Calculated properties

crystal; space group; system; functional; result
ZrS; P4/nmm; Mg substituting for Zr, 1 in 16; vdW-DF3-opt2; density of states within about 0.4 eV of the Fermi energy 0.564 states/eV per atom
VPt3; Pm-3m; Ti substituting for V, 1 in 8; HSE; "density of states within about 0.4 eV of the Fermi energy 0.438 states/eV per atom; spin polarisation of the electronic states near the Fermi level 33.52 %; cell spin magnetic moment 9.277 μ_B; maximum local spin moment 1.906 μ_B"
TiRu2Ni2Al3; Amm2; -; r2SCAN+rVV10; density of states within about 0.4 eV of the Fermi energy 0.432 states/eV per atom
trigonal Ba2Mg6Ga3 intermetallic; P31m, #157; -; r²SCAN; density of states within about 0.4 eV of the Fermi energy 0.630 states/eV per atom